Computed values

Calculations on HfScRu [Pmma] ((2,2) superlattice) with r²SCAN yield a mean Sc–neighbor distance (8 nearest neighbors) of 3.002 Å.